r2SCAN+rVV10 run on wurtzite AlN with In on 4.17% of the cation sites, stress-free, one quasi-random Al46In2N48 cell finished: mean net Bader charge of Al = 2.50 e, mean net Bader charge of In = 1.55 e, mean net Bader charge of N = -2.46 e